DFT results

Q: What does r²SCAN+rVV10 with HSE06 band edges give for Ac(100) (Fm-3m) deposited on SrZrO$_{3}$(100) (Pm-3m) (remark: this method failed a lab check: a barrier's change between two metals on one substrate)?
A: The electron barrier is 0.378 eV and the hole barrier is 4.47 eV.

Q: What does r²SCAN+rVV10 give for Au(001) on SrHfO3(001) (orthorhombic perovskite structure) (remark: this method failed a lab check: a work of adhesion's change between two substrates)?
A: The work of separation is 1.13 J/m², the work of adhesion (at most twice the metal's surface energy) is 1.13 J/m² and the contact angle is 101 degrees.

Q: What does r²SCAN+rVV10 give for an InAs(110) (F-43m)/SrZrO$_{3}$(110) (Pm-3m) stack?
A: The work of separation is 1.26 J/m², the shortest distance across is 2.13 Å and the interface dipole is 1.05 eV.

Q: What does r²SCAN+rVV10 give for I4/mmm Pt2Si(101) on C2/m AlNbO4(20-1), fit 3?
A: The shortest distance across is 2.20 Å and the interface dipole is 0.443 eV.

Q: What does r²SCAN+rVV10 give for a LaCuOS(101) (P4/nmm)/Al$_{2}$O$_{3}$(0001) (R-3c) stack?
A: The work of separation is 1.66 J/m², the shortest distance across is 1.76 Å and the interface dipole is -0.567 eV.

Task: estimate the r²SCAN+rVV10 with HSE06 band edges result for Na$_{3}$P(10-10) (P6$_{3}$/mmc)/Si(111) (Fd-3m).
Answer: valence offset (film less substrate) -0.228 eV and conduction offset (film less substrate) -0.186 eV

Q: What does r²SCAN+rVV10 with HSE06 band edges give for SrHg(110) (Pm-3m) deposited on SiGe(110) (F-43m) (remark: this method failed a lab check: a barrier's change between two metals on one substrate)?
A: The electron barrier is 0.876 eV and the hole barrier is 0.133 eV.

Q: What does r²SCAN+rVV10 give for an Ag(001) coating on InTaO$_{4}$(010)?
A: The spacing is 2.09 Å.

Task: estimate the DFT (r2SCAN) result for the AuGa$_{2}$/Ga$_{2}$AsP(001) interface.
Answer: interface energy 0.728 J/m²

Task: estimate the DFT (r2SCAN) result for the Pt$_{3}$Si/Ge(110) interface.
Answer: interface energy 0.0796 J/m²

Task: estimate the r²SCAN+rVV10 with HSE06 band edges result for a film of tetragonal Cu₂ZnGeS₄(110) on cubic PbS(110).
Answer: valence offset (film less substrate) -1.08 eV and conduction offset (film less substrate) 0.142 eV

Q: What does r²SCAN+rVV10 with HSE06 band edges give for Fm-3m ScB12(111) on Pnma GeS(100), fit 2 (remark: this method failed a lab check: a barrier's change between two metals on one substrate)?
A: The electron barrier is 0.237 eV and the hole barrier is 1.45 eV.

Q: What does r²SCAN+rVV10 with HSE06 band edges give for MgCl2 on PdS2 (remark: this method failed a lab check: barrier for holes)?
A: The hole barrier from the lower sheet into the upper is 3.02 eV.

Q: What does r²SCAN+rVV10 with HSE06 band edges give for TiAl(101) (P4/mmm) deposited on InGaO$_{3}$(0001) (P6$_{3}$/mmc) (remark: this method failed a lab check: a barrier's change between two metals on one substrate)?
A: The electron barrier is -0.165 eV and the hole barrier is 3.46 eV.

Q: What does r²SCAN+rVV10 give for P-4m2 CdZnTe2(100) [zincblende (110)] on F-43m ScPtSb(110)?
A: The work of separation is 1.45 J/m², the shortest distance across is 2.62 Å and the interface dipole is -0.0737 eV.

Task: estimate the r²SCAN+rVV10 result for a CuAlO$_{2}$(10-10) (P6$_{3}$/mmc)/TiO$_{2}$(100) (P4$_{2}$/mnm) stack.
Answer: work of separation 1.52 J/m², shortest distance across 1.81 Å and interface dipole -0.946 eV

Task: estimate the a dielectric-dependent hybrid + spin-orbit coupling result for the β-Al$_{0.25}$In$_{0.25}$Ga$_{1.5}$O$_{3}$/β-Ga$_{1.25}$Al$_{0.75}$O$_{3}$ heterojunction, (001) orientation, at the in-plane lattice constant of β-Ga$_{2}$O$_{3}$ (remark: this method failed a lab check: barrier for holes).
Answer: hole barrier from the first layer into the second 0.0360 eV

Task: estimate the r²SCAN+rVV10 with HSE06 band edges result for SiC(110) (F-43m)/TiO$_{2}$(110) (P4$_{2}$/mnm).
Answer: valence offset (film less substrate) 1.50 eV and conduction offset (film less substrate) 0.346 eV

Task: estimate the r²SCAN+rVV10 result for Pnma CaZrO3(010) on Fd-3m Ge(100).
Answer: work of separation 1.19 J/m², shortest distance across 1.86 Å and interface dipole -1.16 eV

Q: What does r²SCAN+rVV10 give for a Pb$_{2}$ZrTiO$_{6}$(110) (I4mm) [perovskite (100)]/PbTiO$_{3}$(110) (Pm-3m) stack?
A: The shortest distance across is 1.95 Å and the interface dipole is 0.0430 eV.

Q: What does r²SCAN+rVV10 give for an Ag(111) (Fm-3m)/GaSe(0001) (P-6m2) stack?
A: The shortest distance across is 2.93 Å and the interface dipole is 0.544 eV.

Task: estimate the r²SCAN+rVV10 with HSE06 band edges result for Ni$_{3}$S$_{2}$(10-11) (R32) deposited on MoS$_{2}$(0001) (R3m) (remark: this method failed a lab check: a barrier's change between two metals on one substrate).
Answer: electron barrier 0.549 eV and hole barrier 0.862 eV

Q: What does r²SCAN+rVV10 give for a Ba$_{2}$NF(0001) (R-3m)/YOF(0001) (R-3m) stack?
A: The work of separation is 1.00 J/m², the shortest distance across is 2.19 Å and the interface dipole is 0.164 eV.

Q: What does DFT (r2SCAN) give for the (211) surface of Nd2ScSi2 (P4/mbm)?
A: The work function is 3.24 eV.